When rhombohedral F6LuNi (space group R-3, No. 148) is calculated with HSE, the net magnetic moment is 0.12 μB per atom. We ran PET-MAD-S 1.6 (machine-learned potential) on rhombohedral Pd2Zn3 (space group R-3m, No. 166) and found that its formation energy is -0.46 eV per atom. We ran r²SCAN+D3(BJ)-ATM on tetragonal CuPtY2 (space group P4/mmm, No. 123) and found that its resistivity times mean free path, ρλ (in the basal plane) is 10.13 10⁻¹⁶ Ω m² and its resistivity times mean free path, ρλ (along c) is 8.900 10⁻¹⁶ Ω m². We ran GGA-PBEsol on rhombohedral Ba2BiO6Sb (space group R-3, No. 148) (under biaxial strain of +2% in the (0001) plane) and found that its calculated band gap is 1.85 eV.